Formula & Symmetry & System & Theory & Remark & Log10 of the diffusivity in m²/s (100 °C) & Log10 of the diffusivity in m²/s (400 °C) & Log10 of the diffusivity in m²/s (800 °C) & Activation energy of diffusion (Arrhenius slope at 400 °C) [eV] & Log10 of the diffusion prefactor D0 in m²/s (400 °C) \\
\hline
hexagonal MoP (molybdenum phosphide) & P$\bar{6}$m2, hexagonal & diffusion of interstitial C, [001] direction, where diffusivity is lowest & RPBE + harmonic transition-state theory on rescaled r2SCAN geometries and vibrations & not checked against measurements; most of the impurity would be trapped at vacancies, so a measured diffusivity would be lower & -29.4 & -18.8 & -14.0 & 1.74 & -5.8 \\
CoSi & P213 & N migration by the interstitial mechanism & r2SCAN + harmonic transition-state theory & not checked against measurements & -21.0 & -14.7 & -11.7 & 1.06 & -6.8 \\
cubic AuAl$_{2}$ (purple gold) & Fm$\bar{3}$m, cubic & diffusion of interstitial He, via a kick-out step in which He replaces a lattice Al atom & r2SCAN + harmonic transition-state theory & not checked against measurements & -36.6 & -22.6 & -16.1 & 2.32 & -5.2 \\
cubic RuTi & Pm$\bar{3}$m, cubic & diffusion of interstitial N & r2SCAN+rVV10 + harmonic transition-state theory on rescaled r2SCAN geometries and vibrations & not checked against measurements & -33.9 & -21.7 & -16.0 & 2.03 & -6.5 \\